Formula	Space group	Case	Theory	Remark	Result
α-cristobalite SiO2(101) with 4.9 single silanols per nm²	-	gain peak (mostly the O-H stretch of hydrogen-bonded OH bonded to Hf and Si) in the infrared difference spectrum (after less before, reacting groups only, field normal to the surface, 20 cm-1 line width) of the step Hf-O-H* + InMe3 → Hf-O-InMe2* + CH4 (earlier: HfCl4 binds at O-H and loses Cl as HCl, then H2O replaces the grafted group's Cl with OH, releasing HCl (three times)), 1.6 nm² cell	r²SCAN+rVV10	such values missed their lab check in r2SCAN+rVV10; the product may have lower forms	vibrational frequency in the harmonic approximation 3617 1/cm
hydroxylated α-Al2O3(0001) with a bridging OH density of 15.3 nm⁻²	-	band of the O-H stretch of hydrogen-bonded OH bonded to two Al (the lower in wavenumber of 2 such; one mode per cell) at the reacting site after the step O-SiMe3* + ZnEt2 → O-ZnEt* + SiMe3Et (earlier: SiMe3(NMe2) binds at O-H and loses NMe2 as HNMe2), 1.4 nm² per periodic cell	PBEsol	such values missed their lab check in r2SCAN+rVV10; another conformer than in r2SCAN+rVV10; the product may have lower forms	vibrational frequency in the harmonic approximation 3281 1/cm
H–Si(100)(2×1) with one Si–H bond per dimer atom	-	band of the bend of CH bonded to two C (the 3rd highest in wavenumber of 9 such; 2 modes per cell) at the reacting site after the step Si-H* + SiPh(OMe)3 → Si-SiPh(OMe)2* + MeOH, 1.2 nm² per periodic cell	PBEsol	the product may have lower forms	harmonic band position averaged over modes with intensities as weights 1148 1/cm
amorphous InGaZnO4 with a surface OH density of 6.9 nm⁻²	-	band of the bend of OH bonded to Ga and In (the lower in wavenumber of 2 such; one mode per cell) at the reacting site after the step O-GaMe2* + H2O → O-GaMe(OH)* + CH4 (earlier: GaMe3 binds at O-H and loses Me as CH4), 1.2 nm² per periodic cell	rev-vdW-DF2	such values missed their lab check in r2SCAN+rVV10; one small patch, and a learned potential made the glass; the product may have lower forms	vibrational frequency in the harmonic approximation 789 1/cm
clean Ru(0001)	-	loss peak (mostly the C-H stretch of CH3 bonded to Ru and Si) in the infrared difference spectrum (after less before, reacting groups only, field normal to the surface, 20 cm-1 line width) of the step Cl* + SiMe3* → SiMe3Cl (earlier: SiMe3Cl dissociates at its bond to Cl), 1.0 nm² per periodic cell	r²SCAN+rVV10	such values missed their lab check in r2SCAN+rVV10; the product may have lower forms	vibrational frequency in the harmonic approximation 3022 1/cm
sinoite (Si2N2O)	-	(P_Si + P_Si) complex, charge -2, C1 symmetry, local vibrational mode: the highest of 2, mainly a stretch of N-P	HSE06 at r²SCAN's lattice	its lab check passed, but had no case like this	vibrational frequency in the harmonic approximation 1341 1/cm
clean Mo(110)	-	band of the symmetric C-H stretch of CH2 bonded to C and three Mo (one mode per cell) at the reacting site before the step Et* → CH2=CH2* + H* (earlier: Et is adsorbed alone), 1.1 nm² per periodic cell	PBEsol	such values missed their lab check in r2SCAN+rVV10	vibrational frequency in the harmonic approximation 2515 1/cm
(10-10) face of AlN whose topmost Al atoms each carry one OH and whose topmost N atoms each carry one H	-	gain peak (mostly the O-H stretch of weakly hydrogen-bonded OH bonded to Al) in the infrared difference spectrum (after less before, reacting groups only, field normal to the surface, 20 cm-1 line width) of the step O-H* + MoO2Cl2 → O-MoO2Cl* + HCl, 0.9 nm² per periodic cell	r²SCAN+rVV10	the product may have lower forms	vibrational frequency in the harmonic approximation 3779 1/cm
hydroxylated (-111) surface of monoclinic HfO2 with 2.3 terminal OH/nm² and 2.3 bridging OH/nm²	-	band of the O-H stretch of hydrogen-bonded OH bonded to two Hf (2 modes per cell) at the reacting site before the step O-H* + Si(nPr)Cl3 → O-Si(nPr)Cl2* + HCl, 1.3 nm² per periodic cell	PBEsol	such values missed their lab check in r2SCAN+rVV10	harmonic band position averaged over modes with intensities as weights 2684 1/cm
zinc-blende InP	F-43m	Si on In's site, charge +1, Td symmetry, local vibrational mode: the 2nd highest of 2 found about its light atoms, 3-fold degenerate, in a phonon gap	HSE06 at r²SCAN's lattice	its lab check passed, but had no case like this; further local modes may be missing	harmonic mode frequency ω (64-site supercell, Brillouin zone sampled at one point) 210 1/cm
Ir(111) surface with a (2×2) overlayer of O in fcc hollows at 0.25 ML coverage	-	band of the C-C stretch of CH bonded to two C and Ru (mixed with the bend of CH bonded to two C and Ru; C-C stretch of CH2 bonded to two C; the 3rd highest in wavenumber of 4 such; one mode per cell) at the reacting site after the step Ru(EtCp)2 → C14H17Ru* + H* (Ru(EtCp)2 dissociates at a C-H bond of an ethyl's CH3), 1.0 nm² per periodic cell	r²SCAN+rVV10	such values missed their lab check in r2SCAN+rVV10; the product may have lower forms	vibrational frequency in the harmonic approximation 1234 1/cm
cubic Y2O3	Ia-3	Al on Y's site next to interstitial O, charge -2, C1 symmetry, local vibrational mode: the 3rd highest of 5, mainly a stretch of O-Al	PBEsol at r²SCAN's lattice	its lab check passed, but had no case like this	vibrational frequency in the harmonic approximation 674 1/cm
GaAs	-	(O_As + O_As) complex, charge +2, C2v symmetry, local vibrational mode: the 3rd highest of 6, shared by the defect's O and O	RPBE at r²SCAN's lattice	-	harmonic mode frequency ω (64-site supercell, Brillouin zone sampled at one point) 385 1/cm
ZrHfO4	No. 7	(V_O + C_O) complex, polar orthorhombic phase, Hf and Zr in alternate (001) planes, charge +2, at a 3-fold site of O, C1 symmetry, local vibrational mode: the only one, an asymmetric Zr-C-Hf stretch	r2SCAN	its lab check passed, but had no case like this; may lie within the host's longitudinal optical band	vibrational frequency in the harmonic approximation 831 1/cm; harmonic vibrational wavenumber after ¹²C → ¹³C isotopic substitution of the defect's C 805 1/cm; ω_harm (¹⁶O→¹⁸O, one O at 1.57 Å from defect C) 829 1/cm
wurtzite BeO	No. 186	B_Be, charge -3, C1 symmetry, local vibrational mode: the only one, mainly a stretch of O-B	r2SCAN	its lab check passed, but had no case like this	vibrational frequency in the harmonic approximation 1342 1/cm; harmonic LVM frequency for ¹⁰B instead of ¹¹B at the defect B site 1380 1/cm; ω_harm (¹⁶O→¹⁸O, one O at 1.37 Å from defect B) 1317 1/cm
β-Si3N4(0001) with 6.0 NH2 and 6.0 NH per nm²	-	band of the N-H stretch of hydrogen-bonded NH bonded to two Si (one mode per cell) at the reacting site after the step N-H* + HfBr4 → N-HfBr3* + HBr, 1.5 nm² cell	r²SCAN+rVV10	such values missed their lab check in r2SCAN+rVV10; the product may have lower forms	vibrational frequency in the harmonic approximation 3105 1/cm; harmonic frequency of the deuterated isotopologue (D replacing H) 2272 1/cm